## gas-phase unimolecular decomposition of the BF(NH<sub>2</sub>)<sub>2</sub> cation to the BF(NH<sub>2</sub>) cation and neutral NH<sub>2</sub>
ωB97M-V//ωB97X-D3(BJ) results
remark: not checked against measurements
fragmentation energy at 0 K: 3.03 eV

## single Pb adatom on a free-standing pristine 1H-TaS<sub>2</sub> monolayer, at the top of the penetration barrier
rev-vdW-DF2 results
normal distance to the central plane of the 2D layer: 0.84 angstrom
Bader charge on the Pb atom: 0.67 e
Hirshfeld-partitioned spin magnetization on Pb: 0.00 μB
net spin magnetization: 0 μB
minimum Pb–S distance: 2.40 angstrom
minimum Pb–Ta distance: 2.69 angstrom

## clean ruthenium (0001) surface, reaction Hf(NMe2)4 → C8H23HfN4* + H* (by C-H scission; Hf(NMe2)4 = tetrakis(dimethylamido)hafnium) at a full inhibitor layer of chlorotrimethylsilane (bound by SiMe3Cl → SiC3H8Cl* + ½ H2; 1.9 per nm²), less one molecule per cell,, A = 1.57 nm² per cell
r2SCAN+rVV10 results
remark: not checked against measurements; the inhibitors move aside, over an unknown barrier; the reference layer relaxed to a lower form
transition-state energy referenced to the reactants at infinite separation: -2.08 eV
E<sub>a</sub> from the adsorbed state: 0.39 eV
E<sub>TS</sub>(inhibited) − E<sub>TS</sub>(uninhibited), each at its best site: 1.50 eV
reaction energy before product desorption, relative to the separated reactants: -2.86 eV

## antipolar o-ZrO<sub>2</sub> (Pbca) with 6.25% Y cation substitution compensated by 1.56% vacancies on the O sublattice, coherent with the (001) plane of the polar phase at -2% biaxial strain, in its own most stable orientation, one SQS supercell (Zr<sub>30</sub>Y<sub>2</sub>O<sub>63</sub>)
DFT-PBEsol results
remark: not checked against measurements
minimum pseudocubic lattice parameter: 4.964 angstrom
intermediate pseudocubic lattice parameter: 5.160 angstrom
pseudocubic long-axis length: 5.270 angstrom

## tetragonal P42/nmc Hf<sub>0.5</sub>Zr<sub>0.5</sub>O<sub>2</sub> with Ba substituting 9.38% of the cation sites and charge-compensating vacancies on 4.69% of the O sites, unstressed, disorder represented by a single Zr<sub>15</sub>Hf<sub>14</sub>Ba<sub>3</sub>O<sub>61</sub> quasirandom cell
DFT (LDA) results
remark: the same calculation in r2SCAN+rVV10 missed its lab check; the tetragonal cell is distorted, and is tetragonal only on average
mean static dielectric constant at fixed strain: 29.2
lowest eigenvalue of the clamped static dielectric tensor: 25.4
intermediate principal static dielectric constant at constant strain: 29.5
largest principal low-frequency dielectric constant, clamped (fixed strain): 32.8

## ZnO(10-10) (wurtzite, clean surface), surface Zn atom (bonded to 3 O, and to N of the adsorbate; 0.1 Å above the adsorbate-free surface's top heavy atom; one of 3 alike) beside the adsorbed product of the step Hf(NMe2)3* → Hf(NMe2)2* + NMe2* (earlier: Hf(NMe2)4 dissociates at its bond to NMe2), surface coverage 0.75 nm⁻²
HSE06 ΔSCF on r2SCAN+rVV10 geometries results
remark: its lab check passed, but had no case like this; its calibration, in a metal, may not carry over; the product may have lower forms
Zn 2p3/2 binding energy (referenced to the vacuum level of the adsorbate-free surface, calibrated to one measured line): 1026.48 eV

## Cl_Si at the (131) twin boundary in C54 TiSi<sub>2</sub>, solute on the silicon site, offset 0.4 Å from the boundary plane, 0.73 nm² of GB area per solute, lattice constants a < b < c
DFT-r2SCAN results
remark: not checked against measurements
segregation energy from substitutional solution in the TiSi<sub>2</sub> bulk (negative when the solute is bound): -0.29 eV

## Ta3N5 (Cmcm), interstitial Ni, with the pure elements as reservoirs
r2SCAN with HSE06 band edges results
remark: a lower state may be missing; not checked against measurements
ΔH<sub>f</sub> (E<sub>F</sub> = E<sub>VBM</sub> + E<sub>g</sub>/2): 0.38 eV
favored charge state for the Fermi level at the gap center: 1 e

## amorphous In-Ga-Zn oxide (In:Ga:Zn = 1:1:2), O atom (bonded to 1 Ga and 3 Zn; 3.74 Å from the defect) at an O vacancy holding one H (charge +1; as H on metal; the missing O was bonded to 1 In, 1 Ga and 2 Zn; nearest metals Zn at 1.6 Å, In at 2.0 Å, Ga at 2.5 Å, Zn at 3.1 Å and Zn at 3.3 Å)
HSE06 on r2SCAN geometries results
remark: such values missed their lab check; a learned potential made the glass; includes a lasting rearrangement of the glass
¹⁷O quadrupolar coupling constant C_Q: -4.36 MHz

## gas-phase dissociative electron attachment e⁻ + As(NMe2)3 → As(NMe2)2 + NMe2⁻
r2SCAN-D4//ωB97X-D3(BJ) results
remark: not checked against measurements
minimum energy thermochemically required for the reaction at 0 K: 1.75 eV

## gaseous RhCp(cod), name: (1,5-cyclooctadiene)(cyclopentadienyl)rhodium
r2SCAN-D4//ωB97X-D3(BJ) results
remark: not checked against measurements
IE_v: 6.88 eV
adiabatic ionisation potential (AIP): 6.51 eV

## H-terminated Si(110) (apart from the reaction site), band of the P-H stretch of PH2 bonded to Si (2 modes per cell) at the reacting site after the step PH3(g) → PH2* + H* (at two bonded surface atoms (bare Si and bare Si)), in-plane cell area of 1.3 nm²
rev-vdW-DF2 results
remark: the product may have lower forms
intensity-weighted average harmonic wavenumber: 2302 cm-1